Simulation summary

LaAgSe2 [P-42_1m, tetragonal] was studied in r2SCAN+rVV10, where its lattice thermal conductivity in its best direction at 300 K by the Boltzmann equation in r2SCAN equals 1.00 W/(m K).
Within rev-vdW-DF2, SbS [P-3m1, trigonal] is found to have a volume of 25.6 Å³ per atom.
Ti4GeN3 [P6_3/mmc, hexagonal] was studied in r²SCAN, where its volume equals 11.1 Å³ per atom.
the (01-12) WMo3Se2S6 surface [P3m1, trigonal] was studied in r2SCAN+rVV10 (remark: may be polar), where its surface energy equals 1.54 J/m².
CuBeSi [F-43m, cubic] (spin-orbit: if heavy) was studied in linear response in r2SCAN, where its electron-phonon coupling λ equals 0.66.
Within Meep, on r2SCAN with the gap of HSE06, Li14Mg4Cd2ZnSi7Te28 [I-4, tetragonal] (gap: HSE06, wavelength: 248, period: 100, width: 30, height: 180) is found to have a wire-grid extinction ratio at 248 nm of 59.6 dB and a wire-grid transmittance at 248 nm of 34 %.
cubic ZrOS was studied in r²SCAN, where its shear modulus equals 58 GPa and its Young's modulus equals 154 GPa.
Within r²SCAN, RhBO3 [P63/m] is found to have a shear modulus of 48 GPa and a Young's modulus of 124 GPa.
The (101) surface plane of (SF3)(BF4) [Pnma, orthorhombic] was studied in r²SCAN, where its ionization potential equals 8.95 eV.
Within r2SCAN+U, Sr3WO6 [P4_3, tetragonal] is found to have a density of 6.22 g/cm³ and an energy above competing phases of 11 meV/atom.
Within r²SCAN, α-domeykite (Cu3As) is found to have a shear modulus of 41.8 GPa and a Young's modulus of 112 GPa.
CaV4O10 [Pmm2, orthorhombic] was studied in r2SCAN+U, where its net moment equals 0.00 μB per atom.
Within HSE06, Ga2Al2C3 [R-3m, rhombohedral] is found to have an energy of formation of 0.17 eV per atom.
the (100) MnCo3 surface [P4/mmm, tetragonal] was studied in r²SCAN, where its surface energy equals 2.47 J/m².
Within r²SCAN, CoNi [R-3m, rhombohedral] is found to have a density of 9.22 g/cm³, an energy above competing phases of 40 meV/atom, a cohesive energy of 4.67 eV/atom and a states at Fermi level of 1.00 per eV per atom.
Within r²SCAN, NaLa3Al6Th4Si6O10 [R3m, rhombohedral] is found to have a density of 5.65 g/cm³, an energy above competing phases of 71 meV/atom, a cohesive energy of 6.04 eV/atom and a states at Fermi level of 0.08 per eV per atom.
Within r²SCAN, Mg5Ga6O14 [Pmma, orthorhombic] is found to have a density of 5.01 g/cm³, an energy above competing phases of 33 meV/atom and a cohesive energy of 5.07 eV/atom.
Within PBE0, LuZnF5 [C2/c, monoclinic] is found to have an electronic permittivity of 1.83, a lowest optical vibration at Γ of 37 cm⁻¹ and a highest vibration at Γ, with the longitudinal shift of 585 cm⁻¹.
the (10-12) YTiTaO6 surface [P3, trigonal] was studied in r²SCAN, where its surface energy equals 1.17 J/m².
the (010) Ga2SiO5 surface [P-1, triclinic] was studied in r²SCAN, where its surface energy equals 0.87 J/m².
TlCaF3 [R3c] was studied in HSEsol, where its volume equals 17.2 Å³ per atom.
Within HSE06, K8Bi3Ta5O24 [R-3m, rhombohedral] is found to have a calculated band gap of 2.76 eV.
Cu4Zn3Sn [Im-3m] was studied in r²SCAN, where its energy of formation equals 0.03 eV per atom.
Sc3O2S2 [P-6m2, hexagonal] was studied in anisotropic Eliashberg theory in r2SCAN, where its superconducting temperature by anisotropic Eliashberg theory in r2SCAN, with any correction for spin-orbit coupling equals 0.8 K.